Calculated properties

La₃Sb₂O(111) slab [Pnma] by r²SCAN+rVV10 → surface energy per unit area 0.9 J m-2
Sr5Hg2 [C2/c], (11-1) surface by r2SCAN → surface energy per unit area 0.5 J m-2
Al₃FeSc₃Ge₂ [P6̄2m] by r2SCAN → volume 17 A^3/atom
AlZn₂AgO₄ [I4̄2m] by PBEsol, with HSE06's band energies → acoustic-phonon resistivity share ρac/ρ for electrons (nearest 5%) 15 %, electron transport relaxation time τe 29 fs, electron mobility along the highest-mobility axis (full matrix elements) 170 cm²/Vs, magnitude of the Seebeck coefficient at an electron concentration of 10¹⁸ cm⁻³ in that model 300 μV K⁻¹, n-type density-of-states effective mass from HSE06 bands 0.30 m_e, ab-plane electron mobility μe for tetragonal, trigonal or hexagonal symmetry 170 cm²/Vs
Li4V3OF11 [P1] by r²SCAN+U → maximum local moment m_max 1.58 μB, magnetization 0.00 T, lowest energy among non-FM spin configurations, referenced to FM -2 meV per magnetic atom
HfGeTe₃ [Pnma] by HSE06+D3 → net magnetization 0.0 Bohr magnetons per atom
Al₂GaN₃ [Cm] by HSE06, on the structure from r²SCAN → optical dielectric constant ε∞ calculated with HSE06 4.45
AuTb₃O₆ [P1̄] by r²SCANh (remark: without LO-TO splitting) → top zone-centre optical mode 666 cm^-1
Al₃FeSi₂(100) slab [I4cm], spin polarization neglected by r2SCAN → surface energy per unit area 1.4 J m-2
GaSr₃P₃ [Cmce], temperature: 300 by Boltzmann equation in PET-MAD, on a structure that the potential relaxed and DFT didn't → average phonon thermal conductivity at 300 K from Boltzmann transport with an ML potential 2.03 W/m-K, directionally averaged lattice thermal conductivity κL of the isotopically pure crystal at 300 K from the phonon BTE with an ML potential 2.03 W/m-K, mean relative phonon linewidth at 300 K (BTE, machine-learning potential) 2.44 %, relative coherence contribution to the lattice thermal conductivity at 300 K (BTE, machine-learned potential) 10.99 %, MLIP-BTE ratio of four-phonon to total scattering for heat-conducting modes at T = 300 K 6.7 %, phonon mean free path at 50% cumulative lattice thermal conductivity at 300 K (BTE, machine-learning potential) 38.9 nm
Nb₄Zr [C2/m] by r2SCAN → width of the photon-energy range with indefinite permittivity 0.00 eV, C* 3, lightness L* 77.8, a* value 3, CIE b* 0.0, smallest eigenvalue of the plasma frequency tensor 5.93 eV
ZrBaN₂ [P4/nmm] by r²SCAN+rVV10 → maximum acousto-optic figure of merit M2 for longitudinal waves 18.06 10⁻¹⁵ s³/kg, Brillouin figure (n⁷p²/ρv)_max 206.5 10⁻⁹ m² s/kg, pressure coefficient of the mean refractive index 5.18 10⁻³ per GPa, largest stress-optical coefficient 22.1 per TPa